Crystal	Space group	Case	Functional	Remark	Result
(2×2) phase of fcc-site O on Ir(111) at 1/4 ML coverage	-	surface Ir atom (bonded to O and 9 Ir, and to Br of the adsorbate; 1.1 Å below the adsorbate-free surface's top heavy atom; one of 3 alike) beside reacted SiBr4 (split into Br2Si (on Ir and O) and 2 × Br (on Ir)), areal coverage of 0.98 per square nanometer	PBEsol ΔSCF on r2SCAN+rVV10 geometries	its lab check passed, but had no case like this; other products may be lower	Ir 4f7/2 core-level binding energy relative to EF (calibrated against one experimental peak) 60.69 eV; Ir 4f7/2 binding energy shift relative to the substrate peak -0.12 eV
rearranged bare-surface C54-TiSi2(001) with 0.6 I atoms per nm² adsorbed	-	cell area 1.57 nm²	r2SCAN+rVV10	-	work function (WF) 4.57 eV; ΔWF vs. unmodified surface 0.07 eV
Ru diffusion along the Rh(111)/Al-terminated α-Al2O3(0001) coincidence interface	-	surface cell ratio 3:1, misorientation 30°, ε1 = -2.2% and ε2 = -2.2% in Al2O3	RPBE	the same calculation in r2SCAN missed its lab check; an idealized interface; the cell's two interfaces act on each other across the thin layer	energy of substitutional Ru relative to the lowest-energy Ru configuration there 0.00 eV
hydroxylated (001)-oriented monoclinic ZrO2 surface with 7.5 × 10¹⁴ bridging OH/cm²	-	band of the O-H stretch of OH bonded to two Zr (4 modes per cell), simulation cell of 1.1 nm²	HSE06-D3(BJ)	not checked against measurements	IR intensity per cell with the field normal to the surface 53 km/mol
4H-SiC	-	(Al_Si–Al_Si) defect complex, 4H polytype, charge -1, spin 1/2, on the hexagonal site of Si and the hexagonal site of Si, about Cs symmetry, nucleus: C with 4 Si at 1.87 to 1.89 Å, 2.99 Å from the atom with the most spin, mean of 2 alike	HSE06	-	carbon-13 contact hyperfine coupling 1.59 MHz; dipolar part of the ¹³C hyperfine interaction, (A∥ − A_iso)/2 2.51 MHz; integrated spin magnetization in the atom's Voronoi volume 0.021 electrons; PAW-sphere s spin population of the atom 0.001 electrons; spin-up minus spin-down p occupation in the atom's PAW sphere 0.013 electrons
interstitial H near the interface of amorphous HfO2 on monolayer WS2	-	4.3 Å into the amorphous HfO2 from interface 1, bonded to 1 Hf + 1 O at charge +1, bonded to 2 Hf at charge -1	TASK	one site in one model; a metastable level in HSE06; its depth differs with its charge; the same calculation in HSE06 missed its lab check	CTL (0/-1) referenced to the VBM of single-layer WS2 0.24 eV
interstitial O near the interface of monoclinic HfO2(001) on amorphous SiO2	-	0.3 Å into the monoclinic HfO2 from interface 2, bonded to 2 O at charge +2, bonded to 2 Hf + 1 Si at charge -2	TASK	one site in one model; one charge is only metastable; the defect moves or rebonds away from this site; its depth differs with its charge; the same calculation in HSE06 missed its lab check	height of the +2/+1 charge-state transition level above the valence band maximum of monoclinic HfO2 -0.61 eV
the reaction Rh(Me-amd)(CO)2* → Rh(CH3NC(CH3)NCH2)(CO)2* + H* on Rh(111) precovered with 7.6 CO per nm²	-	1.57 nm² cell, Me-amd: N,N'-dimethylacetamidinate	RPBE//rev-vdW-DF2	the top lies below the separated reactants or products	ΔΔE_TS (covered − clean, each vs. gas phase) 1.80 eV
HfO2	Pca21	point defect W_Hf, charge 0, spin 1, about C1 symmetry, nucleus: O with 1 W at 2.10 Å and 3 Hf at 2.15 to 2.25 Å, 2.1 Å from the atom with the most spin	HSE06	the electron may be partly the host's own	isotropic ¹⁷O hyperfine constant A_iso 1.10 MHz; electron–nuclear dipolar coupling constant T for ¹⁷O (A∥ = A_iso + 2T) 2.03 MHz; nuclear quadrupole coupling constant of ¹⁷O 1.65 MHz; ηQ 0.85; integrated spin magnetization in the atom's Voronoi volume 0.062 electrons; spin-up minus spin-down p occupation in the atom's PAW sphere 0.014 electrons
CdSe:Ga (wurtzite, P63mc) with Ga_Cd on 6.25% of the Cd sublattice, 1.1×10²¹ cm⁻³	-	periodic doping, neutral charge state, lattice vectors held at pristine r2SCAN+rVV10 values, SOC off	HSE06 on r2SCAN geometries	this method missed its lab check; the mass is rough, as the band is strongly mixed	electron Drude effective mass 0.433 m₀; bare plasma energy 1.87 eV
fcc Cu Σ13 (320)[001] symmetric tilt GB with Ta at the boundary	-	solute in place of Cu, solute density per area 4.34 nm⁻²	r2SCAN	-	minimum Ta–Cu separation 2.68 angstrom; Bader-analysis charge state of the tantalum solute (negative = electrons gained) 1.26 e; dilation normal to the GB plane relative to the clean GB 0.14 angstrom
clean Ta(110)	-	ordered monolayer of the sulfonic acid C12H26O3S (R-SO3H → RSO3* + ½ H2, R = dodecyl), areal density 3.72 nm⁻², 2-molecule supercell	BEEF-vdW on rev-vdW-DF2 geometries	not checked against measurements	grafting energy per molecule from the vapour onto the ungrafted surface (favourable when negative) -3.02 eV; φ (uncoated substrate) 5.01 eV
c-In2O3	-	(Al_In–Mo_In) defect complex, charge +3, on the In site with 6 O at 2.18 Å and the In site with 6 O at 2.13 to 2.23 Å, atom: Mo with 6 O at 1.82 to 2.18 Å, part of the defect	r2SCAN ΔSCF	such values missed their lab check, which had only other elements	initial-state contribution to the Mo 3d core-level shift relative to substitutional Mo on the In site in charge state +3 -0.11 eV
amorphous indium zinc oxide with an atomic In:Zn ratio of 1:5	-	Zn atom (with a share of the trapped electrons; neighbours O at 1.93, 1.99 and 2.00 Å; nearest metal Zn at 2.43 Å; 2.31 Å from the defect) at interstitial H (charge -1; as a hydroxyl; nearest metals Zn at 2.0 Å, Zn at 2.3 Å, Zn at 2.5 Å, Zn at 2.5 Å and Zn at 2.8 Å)	r2SCAN	such values missed their lab check; a learned potential made the glass; it may ionize in a larger cell; metals trap two of the electrons, and in HSE06 such forms are almost never as stable as charge +1	⁶⁷Zn C_Q 9.4 MHz; asymmetry parameter η of the electric field gradient tensor 0.44
an N dangling bond (backed by three Ga) near the interface of SiO2 on the polar faces of Al0.25Ga0.75N	-	0.9 Å into the Al0.25Ga0.75N from interface 2, the N face, (000-1), of Al0.25Ga0.75N against SiO2, total charge 0, reaction: N-H → bare N + H on a nearby anion	r2SCAN	one path at one site in one model; only H's modes are counted; not checked against measurements	ZPE correction to the forward barrier (H) -0.158 eV; zero-point vibrational energy (ZPVE) correction to the forward barrier height, deuterium case -0.112 eV; zero-point contribution to the barrier of the back reaction with hydrogen -0.151 eV; zero-point shift of the backward barrier, ²H -0.107 eV; reaction ZPE change, products minus reactants, with ¹H -0.007 eV; zero-point energy correction to the reaction energy, with deuterium -0.005 eV
surface reaction Al(CH3)2Cl* → Al(CH3)2* + Cl* on aluminum-terminated Al3Ta(110) precovered with 8.6 CH3O/nm²	-	A = 1.4 nm²	harmonic transition-state theory on RPBE//rev-vdW-DF2	an adsorbed state may be short-lived; the layer has a lower arrangement that the search missed; the saddle has no imaginary mode on a rigid slab; the surface itself rearranges; the layer rearranges into a higher form than its reference, and a lower one may exist; may be too fast, as any rise to the separated fragments isn't counted; the reactant is unbound in this method, so this means little	log10 k_fwd (s⁻¹) at 200 °C -31.5; log10 k_fwd (s⁻¹) at 300 °C -24.4; log10 k_fwd (s⁻¹) at 400 °C -19.4
near-interface O vacancy in the nitrided SiO2/4H-SiC system on the polar (0001) and (000-1) faces	-	2.0 Å inside amorphous SiO2 from interface 1 between nitrided SiO2 and the (0001) Si face of 4H-SiC, 2-fold Si-coordinated site	HSE06	one site in one model; the carrier is trapped on other atoms nearby; its rebonding leaves an atom further out short of a bond; this method missed its lab check	vertical transition level for charge +1 to +2 above the VBM of 4H-SiC 0.40 eV; relaxation energy after the vertical transition from charge +1 to +2 0.94 eV; ΔQ (+2/+1) 1.9 amu^½ Å
fluorinated alpha-Al2O3(0001), 10.2 F/nm²	-	ligand transfer F* + Hhfac → hfac* + HF, which hands hfac to a top Al atom (originally bonded to 2 O and 2 F), cell area 1.37 nm²	rev-vdW-DF2//r2SCAN+rVV10	not checked against measurements; the starting site has a lower form	energy of the lowest-energy bound state located relative to the separated reactants -1.12 eV; energy of the separated products relative to the most strongly bound state found 0.66 eV
reaction Sc(Me-amd)Cp2* → ScCp2* + Me-amd* on Al/Sc-terminated Al3Sc(111) precovered with 10.3 Sc per nm²	-	2.03 nm² cell, Me-amd: N,N'-dimethylacetamidinate	optB88-vdW//rev-vdW-DF2	the same calculation in rev-vdW-DF2 missed its lab check on clean surfaces' barriers; the barrier may be far too high, as the path may not begin at the reactant's lowest pose; it binds differently on the clean surface; the clean surface's value is doubtful	ΔΔE_TS (covered − clean, each vs. gas phase) -2.08 eV
HCO/Mo(110) with 2.3 EtCp nm⁻² preadsorbed	-	A = 1.75 nm²	r2SCAN+rVV10//rev-vdW-DF2	the same calculation in rev-vdW-DF2 missed its lab check on clean surfaces; the clean surface's cell may differ in width	weakening of adsorption relative to the clean surface (positive if weaker) 0.20 eV
S in place of one Al atom 5.7 Å below the Al-terminated NiAl(100) surface	-	-	rev-vdW-DF2	this method missed its lab check on pure metals; the clean slab may be magnetic	E_f(S_Al) referenced to H2S(g) − H2(g) and solid Al 2.35 eV
the aqueous cleavage of the Si-O bond of Si(OH)3-OAl(OH)3⁻ (a cluster model of a silicate of Al) by water (helped by H3PO4)	-	3 further explicit waters, etchant at 1 mol/L, associative path	ωB97M-V/SMD//B3LYP-D4	this method missed its lab check; includes the metal's uptake of water; the metal may hold too few waters; forms with a further bridge, which can be much lower, were left out	relative electronic energy of the pre-reactive complex (separated reactants set to zero) -96.6 kJ/mol; electronic energy of the first saddle point (Si–O bond making with H transfer) relative to the separated-reactant asymptote -20.6 kJ/mol; electronic energy of the second reaction intermediate (adduct) measured from the reactants at infinite separation -52.9 kJ/mol
clean Ge(100)-p(2×2) with buckled dimers	-	intact adsorbed Pt(MeCp)Me3, areal coverage of 0.78 per square nanometer	r2SCAN on r2SCAN+rVV10 geometries	partly dissociated, with a bond stretched by over 18%; at best metastable, as a reacted form is lower	adsorption-induced vacuum level shift ΔE_vac (relative to the surface without adsorbate) -0.54 eV
cuprite Cu2O	-	(Cl_O–Zn_Cu) defect complex, ground-state structure at each charge state q	HSE06	not checked against measurements	change in defect formation energy at -1.5% volumetric strain under hydrostatic deformation, charge state 0 74 meV; change in defect formation energy at +1.5% volumetric strain under hydrostatic deformation, charge state 0 -90 meV; E_f(ε) − E_f(0) for charge state q = 0, biaxial strain ε = -2% in the (001) plane, most favorable orientation 33 meV; E_f(ε) − E_f(0) for charge state q = 0, biaxial strain ε = +2% in the (001) plane, most favorable orientation -51 meV; strain-induced shift in formation energy for the lowest-energy defect orientation, uniaxial stress along [110], -1% strain, q = 0 -44 meV; strain-induced shift in formation energy for the lowest-energy defect orientation, uniaxial stress along [110], +1% strain, q = 0 -59 meV
ZrSSe (Se-Zr-S from the bottom) on HfSe2 bilayer sliding from AbC AbC to AbC BcA stacking	-	stacking sequence read from the bottom up, capital letters denote anions, lattice-matched by strain	LDA	not checked against measurements; rough, as the gap is nearly or fully closed	Δ(V_vac,top − V_vac,bottom) 28.3 mV; magnitude of ΔP_2D/2 on switching (out-of-plane dipole per unit area) 0.125 pC/m; energy barrier for sliding out of AbC AbC stacking 50.86 meV per unit cell; areal sliding energy barrier out of AbC AbC stacking 4.370 meV Å⁻²; sliding barrier relative to AbC BcA stacking 0.97 meV per unit cell; τ_max for interlayer sliding out of AbC AbC stacking 741 MPa
In-Ga-Zn oxide (amorphous, 2:1:2 metal atomic ratio)	-	In atom (bonded to 5 O; 2.96 Å from the defect) at interstitial H (charge -1; as H on metal; nearest metals Zn at 1.7 Å, Zn at 1.8 Å, In at 3.0 Å, Ga at 3.0 Å and In at 3.2 Å)	HSE06 on r2SCAN geometries	such values missed their lab check, which had only other elements; a learned potential made the glass; usually not the lowest form at this charge; the sign means little, as η is near 1	QCC C_Q for In-115 203 MHz
the reaction RuCl2(CO)3* + AlH2* → RuCl(CO)3* + AlH2Cl* on Ru(0001)	-	-	harmonic transition-state theory on rev-vdW-DF2	this method missed its lab check on barriers; a ligand is bound by another atom than usual; the barrier may be too low, as DFT didn't follow the whole path	log10 of the reverse rate coefficient in s⁻¹ per surface site at 300 °C, for unit coverages of the reacting species 1.2
bilayer of H-WSeTe (Se-W-Te from the bottom) in AbA AcA stacking	-	site order: bottom to top, uppercase = anion	optB86b-vdW	not checked against measurements; sensitive to the choice of valence shells	energy difference ΔE with respect to the AbA BaB stacking order 85.36 meV per unit cell; distance from the top atomic plane of the lower layer to the bottom atomic plane of the upper layer 3.922 angstrom
zinc-blende GaP	F-43m	point defect P_i, M_tot = 0 μ_B at q = +1, M_tot = 1 μ_B at q = 0, metastable state at q = 0	DD-r2SCAN	-	ΔQ (+1/0) 5.04 amu^½ Å; largest atomic displacement between the +1 and 0 charge states 0.55 angstrom
amorphous In-Ga-Zn oxide (In:Ga:Zn = 4:1:1)	-	In atom (neighbours O at 2.10, 2.14, 2.32, 2.33 and 2.44 Å; H at 1.85 Å; nearest metal In at 3.15 Å; 1.85 Å from the defect) at an O vacancy holding one H (charge +1; as H on metal; the missing O was bonded to 3 In; nearest metals In at 2.1 Å, In at 2.3 Å, In at 2.5 Å, In at 3.1 Å and In at 3.2 Å)	LAK on r2SCAN geometries	such values missed their lab check, which had only other elements; a learned potential made the glass; the sign means little, as η is near 1	QCC C_Q for In-115 -258 MHz; asymmetry parameter η of the electric field gradient tensor 0.95
TaSi2	P6222	V_Ta–P complex, P with 7 Si and 2 Ta neighbors	r2SCAN	rough, from a coarse k-mesh	defect relaxation volume 2.4 Å3
Si(110), with one H on each top Si atom	-	etch step (*Si)(*SiH)2Si(OH) + H2O(g) + NH3(g) → (*SiH)2Si(OH)2 + *SiH + NH3(g) (H2O breaking the Si-Si back bond, with NH3 as the proton's relay), 1.25 nm² cell	r2SCAN+rVV10	the saddle covers only a later part of the step	Si-O distance at the transition state (a bond that the reaction forms) 1.65 Å; N-H distance at the transition state (a bond that the reaction forms) 1.02 Å; Si-H distance at the transition state (a bond that the reaction forms) 1.78 Å; oxygen–hydrogen separation in the transition state for the bond that breaks 4.40 angstrom; nitrogen–hydrogen separation in the transition state for the bond that breaks 1.37 angstrom; TS bond distance of the Si–Si bond cleaved in the reaction 4.25 angstrom